{"compound": "MoSi2", "space_group": "I4/mmm", "system": "(103) surface, C11b structure, 16.2 Å slab, relaxed in the 1×1 cell, cut between atomic planes 2.00 Å apart, with Mo and Si outermost on both sides, for the Mo atom 2.02 Å below the outermost atom", "method": "r2SCAN meta-GGA", "remark": "r2SCAN probably overstates the clean faces' magnetism", "atomic displacement along the outward surface normal from the bulk-truncated position [angstrom]": 0.02, "lateral displacement relative to the bulk-terminated position [angstrom]": 0.03, "q_Bader [e]": 0.14, "shortest Mo-Si interatomic distance [angstrom]": 2.587}
{"compound": "SiC(011̄2) surface", "space_group": "P6₃mc", "system": "4H polytype, 16.5 Å slab, relaxed in the 1×1 cell, a cut that shares one atomic plane's atoms between the two sides, with C outermost on both sides, on one of the slab's two faces, for the Si atom 0.71 Å below the outermost atom", "method": "r2SCAN meta-GGA", "remark": "may depend on the slab's thickness", "atomic displacement along the outward surface normal from the bulk-truncated position [angstrom]": -0.05, "lateral displacement relative to the bulk-terminated position [angstrom]": 0.19, "q_Bader [e]": 2.71, "shortest Si-C interatomic distance [angstrom]": 1.859, "atomic moment μat [μ_B]": 0.00}
{"compound": "NiAl", "space_group": "Pm3̄m", "system": "step running along the [11̄0] direction on the (110) facet, unreconstructed, one layer high, from the vicinal (2 2 -1) surface with terraces 5.7 Å wide, lowest-energy edge termination in PBEsol at midway chemical potentials, whose least coordinated atom is Al with 7 neighbours, with 0.5 more Al atoms per period than the crystal and its terraces would have, for the Al atom with 7 neighbours within 2.98 Å", "method": "GGA-PBEsol", "outward displacement from the bulk position normal to the vicinal surface [angstrom]": -0.11, "mean bond-length relaxation (d − d_bulk)/d_bulk [%]": -1.4}
{"compound": "C", "space_group": "P63/mmc", "system": "(10-10) surface, graphitic structure, 17.0 Å slab, relaxed in the 1×1 cell, a cut that shares one atomic plane's atoms between the two sides, for the C atom 1.23 Å below the outermost atom", "method": "r²SCAN+rVV10", "remark": "may depend on the slab's thickness; r2SCAN probably overstates the clean faces' magnetism", "atomic displacement along the outward surface normal from the bulk-truncated position [angstrom]": -0.03, "lateral displacement relative to the bulk-terminated position [angstrom]": 0.02, "q_Bader [e]": -0.03, "nearest-neighbor C-C distance [angstrom]": 1.422}
{"compound": "NiSi₂", "system": "non-close-packed step running along [112̄] on the (111) surface, fluorite structure, unreconstructed, terrace ending in a whole Si-Ni-Si layer, one layer high, from the vicinal (021) surface with terraces 3.8 Å wide, third lowest-energy edge termination in PBEsol at midway chemical potentials, whose least coordinated atom is Si with 4 neighbours, stoichiometric, for the Si atom with 4 neighbours within 2.80 Å", "method": "GGA-PBEsol", "outward displacement from the bulk position normal to the vicinal surface [angstrom]": -0.26, "mean bond-length relaxation (d − d_bulk)/d_bulk [%]": -3.6}
{"compound": "BN(101̄0) surface", "space_group": "P6₃/mmc", "system": "layered hexagonal structure, 17.3 Å slab, relaxed in the 1×1 cell, cut between atomic planes 1.44 Å apart, with B and N outermost on both sides, for the outermost N atom", "method": "r²SCAN+rVV10", "atomic displacement along the outward surface normal from the bulk-truncated position [angstrom]": -0.29, "lateral displacement relative to the bulk-terminated position [angstrom]": 0.90, "q_Bader [e]": -2.27, "shortest N-B interatomic distance [angstrom]": 1.449}
{"compound": "Ir", "space_group": "Fm3̄m", "system": "non-close-packed step running along [112̄] on the (111) surface, unreconstructed, one layer high, from the vicinal (243) surface with terraces 8.1 Å wide, for the Ir atom with 10 neighbours within 3.25 Å", "method": "GGA-PBEsol", "outward displacement from the bulk position normal to the vicinal surface [angstrom]": 0.04, "mean bond-length relaxation (d − d_bulk)/d_bulk [%]": 0.0, "centre of the occupied d band (εd − EF) [eV]": -3.32}
{"compound": "NiSi(100) surface", "space_group": "Pnma", "system": "MnP-type structure, axes b < a < c, 15.3 Å slab, relaxed in the 1×1 cell, cut between atomic planes 0.87 Å apart, with Ni outermost on one side and Si on the other, on the side cut with Ni outermost, for the Ni atom 1.02 Å below the outermost atom", "method": "r2SCAN meta-GGA", "remark": "r2SCAN probably overstates the clean faces' magnetism", "atomic displacement along the outward surface normal from the bulk-truncated position [angstrom]": -1.19, "lateral displacement relative to the bulk-terminated position [angstrom]": 1.89, "q_Bader [e]": -0.48, "shortest Ni-Si interatomic distance [angstrom]": 2.246}
{"compound": "TaAl3", "space_group": "I4/mmm", "system": "(110) surface, D022 structure, 16.3 Å slab, relaxed in the 1×1 cell, cut between atomic planes 1.36 Å apart, with Al outermost on one side and Ta and Al on the other, on the side cut with Ta and Al outermost, for the Al atom 1.28 Å below the outermost atom", "method": "r2SCAN meta-GGA", "atomic displacement along the outward surface normal from the bulk-truncated position [angstrom]": 0.09, "lateral displacement relative to the bulk-terminated position [angstrom]": 0.01, "q_Bader [e]": 0.40, "shortest Al-Ta interatomic distance [angstrom]": 2.713}
{"compound": "TiC", "space_group": "Fm-3m", "system": "(311) surface, 15.7 Å slab, relaxed in the 1×1 cell, cut between atomic planes 0.65 Å apart, with C outermost on one side and Ti on the other, on the side cut with Ti outermost, for the Ti atom 1.23 Å below the outermost atom", "method": "r2SCAN meta-GGA", "remark": "may depend on the slab's thickness; r2SCAN probably overstates the clean faces' magnetism", "atomic displacement along the outward surface normal from the bulk-truncated position [angstrom]": -0.09, "lateral displacement relative to the bulk-terminated position [angstrom]": 0.04, "q_Bader [e]": 1.68, "shortest Ti-C interatomic distance [angstrom]": 2.046, "atomic moment μat [μ_B]": 0.15}
{"compound": "CoSi₂", "system": "densely packed step exposing a triangular microfacet (step B) on the (111) facet, fluorite structure, unreconstructed, terrace ending in a whole Si-Co-Si layer, one layer high, from the vicinal (110) surface with terraces 4.3 Å wide, lowest-energy edge termination in PBEsol at midway chemical potentials, whose least coordinated atom is Co with 6 neighbours, stoichiometric, mean over the Si atoms with 7 neighbours within 2.76 Å", "method": "GGA-PBEsol", "outward displacement from the bulk position normal to the vicinal surface [angstrom]": -0.05, "mean bond-length relaxation (d − d_bulk)/d_bulk [%]": -0.8}
{"compound": "Al₂O₃(0001) surface", "space_group": "R3̄c", "system": "corundum-type structure, 17.3 Å slab, relaxed in the 1×1 cell, cut between atomic planes 0.48 Å apart, with Al outermost on both sides, for the Al atom 1.28 Å below the outermost atom", "method": "r2SCAN meta-GGA", "atomic displacement along the outward surface normal from the bulk-truncated position [angstrom]": 0.19, "lateral displacement relative to the bulk-terminated position [angstrom]": 0.00, "q_Bader [e]": 2.52, "shortest Al-O interatomic distance [angstrom]": 1.886}
{"compound": "GaSb(110) surface", "space_group": "F4̄3m", "system": "19.5 Å slab, relaxed in the 1×1 cell, cut between atomic planes 2.17 Å apart, with Ga and Sb outermost on both sides, for the outermost Sb atom", "method": "r2SCAN meta-GGA", "atomic displacement along the outward surface normal from the bulk-truncated position [angstrom]": 0.26, "lateral displacement relative to the bulk-terminated position [angstrom]": 0.20, "q_Bader [e]": -0.29, "shortest Sb-Ga interatomic distance [angstrom]": 2.634}
{"compound": "WSi₂", "system": "step running along the [11̄0] direction on the (110) facet, C11b structure, unreconstructed, one layer high, from the vicinal (3 3 -2) surface with terraces 11.7 Å wide, third lowest-energy edge termination in PBEsol at midway chemical potentials, whose least coordinated atom is W with 5 neighbours, with 1 fewer Si atom per period than the crystal and its terraces would have, for the W atom with 9 neighbours within 3.13 Å", "method": "GGA-PBEsol", "outward displacement from the bulk position normal to the vicinal surface [angstrom]": -0.03, "mean bond-length relaxation (d − d_bulk)/d_bulk [%]": -0.1, "centre of the occupied d band (εd − EF) [eV]": -2.68}
{"compound": "W", "space_group": "Im3̄m", "system": "kink in the [001]-oriented step on the (110) surface, unreconstructed, from the vicinal (10 5 -1) surface with kinks 7.9 Å apart and terraces 6.7 Å wide, mean over the W atoms with 10 neighbours within 3.28 Å", "method": "GGA-PBEsol", "outward displacement from the bulk position normal to the vicinal surface [angstrom]": -0.06, "mean bond-length relaxation (d − d_bulk)/d_bulk [%]": -1.6, "centre of the occupied d band (εd − EF) [eV]": -2.56}
{"compound": "Ni", "space_group": "Fm3̄m", "system": "kink in the [011]-oriented step on the (100) surface, unreconstructed, from the vicinal (11 -2 1) surface with kinks 7.3 Å apart and terraces 9.0 Å wide, mean over the Ni atoms with 10 neighbours within 2.94 Å", "method": "GGA-PBEsol", "outward displacement from the bulk position normal to the vicinal surface [angstrom]": 0.05, "mean bond-length relaxation (d − d_bulk)/d_bulk [%]": -0.3, "centre of the occupied d band (εd − EF) [eV]": -1.90, "atomic moment μat [μ_B]": 0.68}